With r2SCAN, we obtain for CuS (P6₃mc) a density of electronic states g(E) within roughly 0.2 eV on either side of the Fermi level of 0.763 states/eV per atom, an avg. Fermi velocity vF of 4.371 10⁵ m/s and an energy per atom referenced to the C2/m structure of -62.92 meV atom⁻¹. Calculations on Pt₆IrFe (I4/mmm) with r2SCAN yield a unit cell dimension a of 3.884 angstrom, a lattice parameter c of 15.78 angstrom, a mass density of 19.79 g/cm³ and a nearest-neighbor distance averaged over all atoms of 2.712 angstrom. With PBEsol, we obtain for PbTlI₂Br (Pmmm) (at 0.5 gigapascals) a direction-averaged hole mass mh (harmonic mean) of 0.289 m_e. With rev-vdW-DF2, we obtain for Sc₂SnSe₄ (R3̄m) a volume of 25.1 Å³ per atom.